{"compound": "IrSn", "space_group": "P-3m1, no. 164", "system": "Ir-site Co, 1 in every 18 substituted", "method": "GAM", "remark": "doubtful: it includes the strain energy of another functional's geometry", "substitution energy [eV]": 0.8}
{"compound": "Sc3Rh", "space_group": "Pnma", "system": "Ti substituting for Sc (12-fold site), 1 in 24", "method": "MACE-MPA-0 (machine-learned potential)", "substitution energy [eV]": 0.6}
{"compound": "MgPt3O6", "space_group": "Cmmm", "system": "Na substituting for Mg, 1 in 6", "method": "r²SCAN+SOC", "remark": "doubtful: it includes the strain energy of another functional's geometry", "substitution energy [eV]": 2.4}
{"compound": "Pd2TiV5", "space_group": "P-4m2, no. 115", "system": "Ti-site Mo, 1 in every 4 substituted", "method": "r²SCAN-L", "remark": "doubtful: it includes the strain energy of another functional's geometry", "substitution energy [eV]": 0.7}
{"compound": "Al2C2NbTi3", "space_group": "P3m1, no. 156", "system": "Nb-site Zr, 1 in every 4 substituted", "method": "PET-MAD-S 1.6 (machine-learned potential)", "substitution energy [eV]": 0.0}
{"compound": "Mo2Se2Te4W", "space_group": "P3m1, no. 156", "system": "Te-site P (site 2 of 4), 1 in every 28 substituted", "method": "r²SCAN+rVV10", "substitution energy [eV]": 0.5}
{"compound": "In3S4", "space_group": "I41/amd", "system": "Ni substituting for In (6-fold site), 1 in 12", "method": "DFT (PBEsol)", "substitution energy [eV]": -0.4}
{"compound": "MoPd6Al", "space_group": "P4/mmm", "system": "W substituting for Mo, 1 in 4", "method": "DFT-LDA", "remark": "doubtful: it includes the strain energy of another functional's geometry", "substitution energy [eV]": 0.0}
{"compound": "CaB2GeO6", "space_group": "R-3", "system": "Ga substituting for Ge, 1 in 4", "method": "MACE-MPA-0 (machine-learned potential)", "substitution energy [eV]": 0.2}
{"compound": "Pd5TeY", "space_group": "P4/mmm, no. 123", "system": "Y-site La, 1 in every 4 substituted", "method": "DFT-LDA", "remark": "doubtful: it includes the strain energy of another functional's geometry", "substitution energy [eV]": 0.7}
{"compound": "ordered GaP0.125As0.875", "space_group": "P2, no. 3", "system": "Ga-site Cd (site 3 of 4), 1 in every 16 substituted", "method": "r2SCAN meta-GGA", "remark": "doubtful", "substitution energy [eV]": 1.2}
{"compound": "Cr3Si-type Nb3Si", "system": "Si-site Cr, 1 in every 8 substituted", "method": "HSE06 hybrid DFT", "substitution energy [eV]": 2.8}